Formula  Space group  Case  Functional  Remark  Result
W3MoS4TeSe3  Pm  -  DFT (LDA)  -  direction-averaged hole mass m$_h$ (harmonic mean) 0.922 m_e
Zn5SeTe4  Imm2  -  DFT-PBEsol  -  direction-averaged hole mass m$_h$ (harmonic mean) 0.199 m_e
Na$_6$S$_5$O  P31m, trigonal  -  DFT-PBEsol  doubtful  direction-averaged hole mass m$_h$ (harmonic mean) 2.134 m_e
CdSnS3  R-3  -  DFT-PBEsol  doubtful: the gap is so narrow that the bands may be inverted  direction-averaged hole mass m$_h$ (harmonic mean) 0.790 m_e
Sn$_2$TiS$_6$  C2/m, monoclinic  two-dimensional crystal, 1-layer slab  PBE+D3(BJ)  -  direction-averaged hole mass m$_h$ (harmonic mean) 0.311 m_e
BiTeCl  P6$_3$mc, hexagonal  two-dimensional crystal, 3L  r2SCAN+D3(BJ)  -  direction-averaged hole mass m$_h$ (harmonic mean) 1.573 m_e
MoSeS  C2/m, monoclinic  two-dimensional crystal, 1-layer slab  PBE+D3(BJ)  -  direction-averaged hole mass m$_h$ (harmonic mean) 0.628 m_e
Na2TaNbO6  R3  -  LAK  doubtful  direction-averaged hole mass m$_h$ (harmonic mean) 3.464 m_e
Al$_2$MgS$_4$  R-3m, rhombohedral  -  PBE+D3(BJ)  -  direction-averaged hole mass m$_h$ (harmonic mean) 0.930 m_e
Mg2Ga3AlO8  R-3m  -  DFT-PBEsol  -  direction-averaged hole mass m$_h$ (harmonic mean) 1.408 m_e
InSe  R3m, rhombohedral  two-dimensional crystal, 2L  optB88-vdW  -  direction-averaged hole mass m$_h$ (harmonic mean) 2.334 m_e
Si$_3$Ge$_3$N$_8$  R-3m, rhombohedral  -  revPBE  -  direction-averaged hole mass m$_h$ (harmonic mean) 0.661 m_e; alloy formation enthalpy from the Fd-3m parent compounds Ge$_3$N$_4$ and Si$_3$N$_4$ 72.93 meV atom⁻¹
TiZr$_3$O$_8$  I-42m, tetragonal  -  DFT-PBE  -  direction-averaged hole mass m$_h$ (harmonic mean) 1.633 m_e
InTe  P6$_3$/mmc, hexagonal  two-dimensional crystal, 2L  r2SCAN+D3(BJ)  -  direction-averaged hole mass m$_h$ (harmonic mean) 1.901 m_e
LaSiGeNbO8  I-4m2  -  DFT (LDA)  -  direction-averaged hole mass m$_h$ (harmonic mean) 1.181 m_e; Voigt–Reuss–Hill shear modulus 73.74 GPa; VRH Young's modulus 197.0 GPa; C$_{11}$ 368.6 GPa; C$_{12}$ 64.85 GPa; C$_{13}$ 137.4 GPa
Sn$_2$Ge$_2$Se$_2$STe  Pm, monoclinic  -  DFT (LDA)  doubtful: the gap is so narrow that the bands may be inverted  direction-averaged hole mass m$_h$ (harmonic mean) 0.194 m_e
Ge$_2$TeSe  Pmc2$_1$, orthorhombic  two-dimensional crystal, 3L  DFT (LDA)  -  direction-averaged hole mass m$_h$ (harmonic mean) 0.289 m_e
MoWSe$_4$  Pmma, orthorhombic  two-dimensional crystal, 1-layer slab  optB88-vdW  -  direction-averaged hole mass m$_h$ (harmonic mean) 0.563 m_e
HfSSe  -  two-dimensional crystal  DFT-PBEsol  -  direction-averaged hole mass m$_h$ (harmonic mean) 0.170 m_e
AlInO$_3$  R3c, rhombohedral  -  DFT (LDA)  -  direction-averaged hole mass m$_h$ (harmonic mean) 2.716 m_e; Voigt–Reuss–Hill shear modulus 108.2 GPa; VRH Young's modulus 273.8 GPa; C$_{11}$ 400.2 GPa; C$_{12}$ 166.8 GPa
ZrLi$_2$SiO$_5$  P4/nmm, tetragonal  -  DFT-PBEsol  -  direction-averaged hole mass m$_h$ (harmonic mean) 1.513 m_e
BaSrZrSnO6  I-4  -  DFT-PBEsol  doubtful: two programs disagree under PBEsol  direction-averaged hole mass m$_h$ (harmonic mean) 2.486 m_e
Sn$_3$HfSe$_2$S$_6$  C2/m, monoclinic  -  PBE+D3(BJ)  -  direction-averaged hole mass m$_h$ (harmonic mean) 0.389 m_e; Voigt–Reuss–Hill shear modulus 21.25 GPa; VRH Young's modulus 52.91 GPa; maximum zone-centre vibrational frequency of the computational cell 318.3 cm⁻¹; alloy formation enthalpy from the P-3m1 parent compounds Sn$_2$SeS$_3$ and Hf$_2$SeS$_3$ 52.10 meV atom⁻¹; isotropic Poisson ratio (VRH) 0.245
ZnSiN$_2$  R3m, rhombohedral  -  DFT-PBEsol  -  direction-averaged hole mass m$_h$ (harmonic mean) 0.561 m_e; Voigt–Reuss–Hill shear modulus 93.26 GPa; VRH Young's modulus 239.6 GPa; C$_{11}$ 336.3 GPa; C$_{12}$ 121.8 GPa